formula  system  theory  remark  result
a-Al2O3 (7.2 OH/nm²)  reaction C5HF6O2* + H2 → Hhfac + H* at a full inhibitor layer of hexafluoroacetylacetone (enol) (bound by Hhfac + OH* → C5HO2F6* + H2O; 2.7 per nm²), 1.11 nm² supercell  r²SCAN+rVV10  one patch of a glass that a learned potential made; the slab has a lower form  H-O distance at the transition state (a bond that the reaction forms) 1.21 Å; H-Al distance at the transition state (a bond that the reaction forms) 1.67 Å; H-H distance at the transition state (a bond that the reaction breaks) 0.97 Å; O-Al distance at the transition state (a bond that the reaction breaks) 3.16 Å; lower bound on the transition state's imaginary frequency 140 cm-1; zero-point correction to the transition-state energy (relative to the separated reactants) 0.17 eV
amorphous SiO2 with 4.1 OH per nm²  reaction imidazole → N2C3H3* + H* (by N-H scission, opening one of the surface's Si-O bonds), 1.45 nm² cell  r²SCAN+rVV10  one patch of a glass that a learned potential made; the slab has a lower form  H-O distance at the transition state (a bond that the reaction forms) 1.47 Å; N-Si distance at the transition state (a bond that the reaction forms) 1.77 Å; N-H distance at the transition state (a bond that the reaction breaks) 1.13 Å; O-Si distance at the transition state (a bond that the reaction breaks) 3.95 Å; lower bound on the transition state's imaginary frequency 881 cm-1